formula, symmetry, theory, result
CaLaLuHfO₆, Pc, HSE06, calculated VBM–CBM gap 6.22 eV
PbTiTeO₆, P312, r2SCAN, net magnetization 0.00 μB/atom
Mg₂Ga₃IrO₈, R-3m, r2SCAN, E_form -2.11 eV per atom
Zr₃Ga₂N₂, P-3m1, r2SCAN, E_form -1.23 eV per atom
RhCu₉Al₈, P2/c, r2SCAN, volume per atom 12.8 Å3/atom
Tl3CdCl5, C2/m, r²SCAN+rVV10, theoretical density 5.98 g cm⁻³; energy relative to competing phases 43 meV/atom; cohesive energy of the solid 2.92 eV per atom
Mg₄Co₂Rh₅As₃P₃, P4/mmm, r2SCAN, volume per atom 14.4 Å3/atom
Ca₂Hf₃Ge₄, Pnma, r2SCAN, shear modulus G 54 GPa; Young's modulus (Y) 134 GPa